First-principles data

compound, symmetry, theory, remark, ΔH_mix relative to IrAsO4 (I41md) and IrPO4 (I41md) [meV atom⁻¹]
Ir2AsPO8, Imm2, MACE-MPA-0 (machine-learned potential), doubtful: the cell and its end members may not have kept one structure, -5.882